First-principles data

compound  system  functional  remark  result
a-InGaZnO₄ model prepared by cooling at 270 K/ps  In atom (bonded to 5 O; 3.66 Å from the defect) at interstitial H (charge -1; as H on metal; nearest metals Zn at 1.7 Å, In at 2.0 Å, Zn at 2.1 Å, Ga at 2.7 Å and Ga at 3.4 Å)  LAK on r2SCAN geometries  such values missed their lab check, which had only other elements; a learned potential made the glass; usually not the lowest form at this charge  C_Q (e²qQ/h) of ¹¹⁵In -249 MHz
non-crystalline In–Ga–Zn oxide with [In]:[Ga]:[Zn] = 3:1:2  In atom (neighbours O at 2.06, 2.06, 2.11 and 2.14 Å; nearest metal Zn at 3.19 Å; 2.31 Å from the defect) at an O vacancy (charge +2; the missing O was bonded to 2 In and 1 Ga; nearest metals In at 2.3 Å, In at 2.4 Å, Ga at 2.6 Å, Zn at 3.4 Å and Ga at 3.5 Å)  r²SCAN  such values missed their lab check, which had only other elements; a learned potential made the glass  C_Q (e²qQ/h) of ¹¹⁵In 182 MHz; electric-field-gradient (EFG) asymmetry η 0.51
non-crystalline In–Ga–Zn oxide with [In]:[Ga]:[Zn] = 4:1:1  In atom (bonded to 6 O; 3.87 Å from the defect) at an O vacancy (charge +2; the missing O was bonded to 2 In and 2 Zn; nearest metals In at 2.0 Å, Zn at 2.4 Å, In at 2.7 Å, Zn at 2.8 Å and In at 3.4 Å)  r²SCAN  such values missed their lab check, which had only other elements; a learned potential made the glass; includes a lasting rearrangement of the glass  C_Q (e²qQ/h) of ¹¹⁵In 115 MHz; electric-field-gradient (EFG) asymmetry η 0.38
amorphous In-Ga oxide (In:Ga = 3:1)  In atom (bonded to 5 O at 2.07 to 2.24 Å), defect-free, quenched sample 2  HSE06 on r2SCAN geometries  such values missed their lab check, which had only other elements; a learned potential made the glass  C_Q (e²qQ/h) of ¹¹⁵In 222 MHz
non-crystalline In–Ga–Zn oxide with [In]:[Ga]:[Zn] = 2:1:1  In atom (bonded to 5 O; 3.14 Å from the defect) at an O vacancy holding two H (charge +2; as one H on metal and a hydroxyl; the missing O was bonded to 3 In; nearest metals In at 1.9 Å, In at 2.1 Å, In at 2.3 Å, In at 3.1 Å and Ga at 3.3 Å)  LAK on r2SCAN geometries  such values missed their lab check, which had only other elements; a learned potential made the glass  C_Q (e²qQ/h) of ¹¹⁵In -124 MHz
amorphous form of In₂O₃  In atom (bonded to 5 O; 2.81 Å from the defect) at interstitial H (charge -1; as H on metal; nearest metals In at 1.9 Å, In at 2.0 Å, In at 2.8 Å, In at 2.8 Å and In at 3.3 Å)  r²SCAN  such values missed their lab check, which had only other elements; a learned potential made the glass; usually not the lowest form at this charge; the sign means little, as η is near 1  C_Q (e²qQ/h) of ¹¹⁵In 191 MHz; electric-field-gradient (EFG) asymmetry η 1
non-crystalline In–Ga–Zn oxide with [In]:[Ga]:[Zn] = 4:2:3  In atom (neighbours O at 2.05, 2.06, 2.16, 2.25, 2.37 and 2.51 Å; nearest metal Zn at 3.24 Å; 2.63 Å from the defect) at interstitial H (charge +1; as a hydroxyl; nearest metals Ga at 2.5 Å, In at 2.5 Å, In at 2.6 Å, Ga at 2.7 Å and In at 2.8 Å)  r²SCAN  such values missed their lab check, which had only other elements; a learned potential made the glass  C_Q (e²qQ/h) of ¹¹⁵In -346 MHz; electric-field-gradient (EFG) asymmetry η 0.71
non-crystalline In–Ga–Zn oxide with [In]:[Ga]:[Zn] = 2:2:1  In atom (bonded to 5 O at 2.07 to 2.29 Å), defect-free, quenched sample 2  r2SCAN with semicore states  such values missed their lab check, which had only other elements; a learned potential made the glass  C_Q (e²qQ/h) of ¹¹⁵In -229 MHz
non-crystalline In–Ga–Zn oxide with [In]:[Ga]:[Zn] = 1:1:2  In atom (bonded to 5 O; 3.02 Å from the defect) at interstitial H (charge -1; as a hydroxyl; nearest metals Ga at 2.5 Å, In at 2.7 Å, Ga at 2.8 Å, In at 3.0 Å and Zn at 3.1 Å)  LAK on r2SCAN geometries  such values missed their lab check, which had only other elements; a learned potential made the glass; the structure isn't a minimum in HSE06; metals trap two of the electrons, and in HSE06 such forms are almost never as stable as charge +1; includes a lasting rearrangement of the glass  C_Q (e²qQ/h) of ¹¹⁵In 178 MHz